Calculated properties

- SiO2 on biaxially strained Si0.75Ge0.25(001) (in-plane lattice constant of Si), Si dangling bond (backed by two Si and one Ge, a model of the Pb1 centre) with added Br near the interface, z = 1.0 Å into Si0.75Ge0.25, with z = 0 at interface 1: HISS (remark: one site in one model; shallow levels aren't counted; a lower structure may be missing; its depth differs with its charge) thermodynamically stable charge state for all Fermi levels in the Si0.75Ge0.25 gap 0.00 e